Computed values

| Formula | Symmetry | System | Functional | Remark | Result |
|---|---|---|---|---|---|
| CuNCO | P2_1/m | - | SevenNet-l3i5+D3(BJ) (machine-learned potential) | - | volume 13.0 Å³ per atom |
| Ag12In3Au | Fmm2 | - | hybrid DFT (HSE06) | - | theoretical band-gap energy 0.00 eV |
| CdAtCl | C2 | - | hybrid DFT (HSE06) | - | average electron effective mass 0.34 m_e |
| ScZrRuIn(110) surface | P4mm | 9.1 Å film | DFT (r2SCAN) | - | avg. NN distance rNN 2.786 Å; height difference between the highest and lowest nuclei in the film 7.184 Å; closest atom–atom distance 2.620 Å |
| KNaTeBr6 | P312 | - | r2SCAN+rVV10 | - | heat of formation -1.25 eV per atom |
| Au6Ag5Sn | C2/m | (010) surface, 4.4 Å film | DFT (r2SCAN) | - | surface energy γ 1.04 J m⁻² |
| Cs2InBr4Cl | I4mm | - | hybrid DFT (HSE06) | - | volume 42.4 Å³ per atom |
| Nb2W6Mo3(110) surface | C2/m | 13.2 Å film | vdW-DF3-opt1 | - | vacuum work function 4.55 eV |
| TaMoS3Se | R3m | Se-site As, 1 in 4 | r2SCAN+SOC | - | DOS near EF (about ±0.4 eV) 0.510 states/eV per atom |
| LaPtI | P-3m1 | sheet, 1 layer | rVV10 | - | IP 5.43 eV |
| V14MoIr | P4/mmm | neutral vanadium vacancy (site 2 of 5), 32-atom cell | DFT (r2SCAN) | - | DOS near EF (about ±0.4 eV) 1.216 states/eV per atom |
| Au4CuGa2 | Pbam | neutral Au vacancy (13-fold site), 28-atom cell | DFT (r2SCAN) | - | avg. 1NN radial relaxation around the defect (+ outward, − inward) -0.076 Å; maximum host-atom displacement 0.176 Å |
| LuPd2Au2 | C2/m | - | hybrid DFT (HSE06) | - | theoretical band-gap energy 0.00 eV |
| KAgInCl6 | C2 | (100) surface, 3.5 Å film | r2SCAN+SOC | doubtful: it includes the strain energy of another functional's geometry | surface energy γ 0.16 J m⁻² |
| Cu2FeGeSe4 | Fmm2 | Ga substituting for Ge, 1 in 4 | DFT (r2SCAN) | - | DOS near EF (about ±0.4 eV) 0.402 states/eV per atom; spin polarization ratio near the Fermi energy -1.64 %; total magnetic moment per cell 0.135 Bohr magnetons; highest spin moment of any atom 3.417 Bohr magnetons |
| Cs2SrCdCl6 | Fm-3m | neutral Cl vacancy, 30-atom cell, from the pure elements | vdW-DF2 | doubtful: it includes the strain energy of another functional's geometry | energy of formation 3.77 eV |